Q: What does r²SCAN+rVV10 give for HfCl4 adsorbed on a full inhibitor layer of bis(dimethylamino)dimethylsilane (bound by SiMe2(NMe2)2 → SiC4H12N* + C2H6N*; 1.3 per nm²) on bare TaN(100), cubic phase, distorted (1.54 nm² supercell) (remark: not checked against measurements; its electronic state is in doubt; the ideal slab's distortion is peculiar to this cell)?
A: The adsorption energy for molecular (undissociated) adsorption, negative if favourable is -1.82 eV.

Q: What does rev-vdW-DF2//r²SCAN+rVV10 give for (cyclopentadienyl)trimethoxohafnium adsorbed on a full inhibitor layer of aniline (bound by aniline → C6H6N* + ½ H2; 2.7 per nm²), less one molecule per cell, on bare W(110) (1.48 nm² cell) (remark: not checked against measurements)?
A: The adsorption energy for molecular (undissociated) adsorption, negative if favourable is -0.86 eV.